Computed values

BMn4Ni2Pt2 in P4/mmm by r2SCAN meta-GGA -> density 10.52 g/cm³, energy above competing phases 207 meV/atom, cohesive energy 4.74 eV/atom, states at Fermi level 0.41 per eV per atom
O18Pb5SnTi6 in Pmm2 by r²SCAN+rVV10 -> calculated band gap 1.61 eV
SC16 AsGa, (100) slab by r2SCAN meta-GGA -> ionization potential 4.97 eV [experiment: AsGa (F-43m): ionisation energy = 5.66 eV (single crystal, (100) face, S-passivated surface, not clean, UPS)]
CdGa2O4 spinel by r²SCANh -> volume 11.3 Å³ per atom